DFT results

At the ωB97M-V//r2SCAN+rVV10 level, the reaction O-H* + Hf(NMe2)4 → O-Hf(NMe2)3* + HNMe2 (Hf(NMe2)4 = tetrakis(dimethylamido)hafnium) at a full inhibitor layer of butanoic acid (bound by nPrCOOH + OH* → C4H7O2* + H2O; 5.0 per nm²) on a-HfO2 (6.7 OH/nm²) (1.19 nm² surface unit cell) (remark: not checked against measurements; from a constrained structure, not a true saddle; one patch of a glass that a learned potential made) shows a transition-state energy relative to the separated reactants of 4.71 eV, a barrier height measured from the adsorbed state of 5.52 eV and a ΔE‡ shift of the TS level by the inhibitor (inhibited − uninhibited, best site on each) of 6.84 eV.